First-principles data

Cu3Au-type MnZn₃(1 1 0) surface, terminated by 2 Zn over MnZn by r2SCAN meta-GGA → work function 4.1 eV
tetragonal Au4 Cd2 Ce1(1 0 0) surface (I4/mmm, tetragonal), terminated by a half layer of CeCd₂ over 2 Au by r2SCAN meta-GGA → work function 3.2 eV
tetragonal Al4 Ba2 Ga3 Mg1(1 1 2) surface (P4̄m2, tetragonal), terminated by GaAl over Ba₂MgGaAl₂ by r2SCAN meta-GGA → work function 3.5 eV
tetragonal B2 Ba1 Ir2(1 0 1) surface (I4/mmm, tetragonal), terminated by B over Ir by r2SCAN meta-GGA → work function 4.2 eV
Mg3Au (P-3c1), (10-11) surface, ending in Au over Mg by r2SCAN meta-GGA → work function 3.7 eV
orthorhombic Cu1 Ga4 Pt1 Sc2(1 0 0) surface (Amm2, orthorhombic), terminated by a half layer of ScCu over Ga by r2SCAN meta-GGA → work function 3.9 eV
orthorhombic Pd2 Ta1(1 1 0) surface (Immm, orthorhombic), terminated by Pd2 Ta1 over Pd2 Ta1 by r2SCAN meta-GGA → work function 4.8 eV
Ta5Ge3 (I4/mcm), (001) surface, ending in TaGe2 over 2 Ta by r2SCAN meta-GGA → work function 4.7 eV
tetragonal Ag1 Cu7(1 0 1) surface (P4/mmm, tetragonal), terminated by a half layer of Cu over Cu, Cu, Cu and Ag by r2SCAN meta-GGA → work function 4.4 eV
tetragonal Ga10 La2 Pd1(1 0 1) surface (I4/mmm, tetragonal), terminated by a half layer of La over Ga by r2SCAN meta-GGA → work function 3.6 eV
LaNiSi (I41md), (001) surface, ending in Ni over Si by r2SCAN meta-GGA → work function 4.4 eV
sperrylite (PtAs₂), (1 1 1) facet, terminated by 3 As over As by r2SCAN meta-GGA → work function 4.9 eV